With r2SCAN+rVV10, we obtain for bcc K (biaxial ε_∥ = -2%, (001) plane) a density of states within about 0.2 eV of the Fermi level of 0.698 states/eV per atom, a mean Fermi velocity of 8.909 10⁵ m/s, an energy relative to the unstrained cell of 0.673 meV/atom and a mean in-plane stress, positive in tension of -0.052 GPa.

Calculations on Ta5Nb2 (space group R-3m) with DFT-PBEsol yield a density of states within about 0.2 eV of the Fermi level of 1.356 states/eV per atom, a shear modulus (Hill average) of 61.01 GPa, a Young's modulus (Hill average) of 166.1 GPa, an elastic constant C11 of 281.4 GPa, an elastic constant C12 of 159.0 GPa and an elastic constant C13 of 160.4 GPa.

Calculations on AuAgCu (space group Imm2) with hybrid DFT (HSE06) yield a density of states within about 0.2 eV of the Fermi level of 0.211 states/eV per atom and a mean Fermi velocity of 13.72 10⁵ m/s.

With HISS, we obtain for Ag4Cu4Bi3Sb (space group P-43m) a calculated band gap of 0.00 eV.